| compound | case | method | remark | kinetic energy of the HfF5 along the normal (at 141.78 fs) [eV] | kinetic energy of the HfF5 along the normal (at 167.52 fs) [eV] | kinetic energy of the HfF5 along the normal (at 194.36 fs) [eV] | kinetic energy of the HfF5 along the normal (at 221.36 fs) [eV] | kinetic energy of the HfF5 along the normal (at 248.36 fs) [eV] | kinetic energy of the HfF5 along the normal (at 274.94 fs) [eV] |
|---|---|---|---|---|---|---|---|---|---|
| rearranged form of amorphous HfO2 with F, then modified (O replaced by 2 F: 3.3 per nm²) | recoil ejection of HfF5 from the surface, E_kick = 15.99 eV away from the surface along its normal, on HfF5 as a whole incl. bridging ligands, single run, 1 Hf-O, 1 Hf-F and 4 F-Hf anchoring bonds, Hf 2.21 Å below the topmost atom, 1.19 nm² cell, 0 K | r2SCAN molecular dynamics | may be off, as the trajectory didn't conserve energy well; a learned potential made the glass | 5.65 | 5.31 | 5.11 | 4.91 | 4.71 | 4.55 |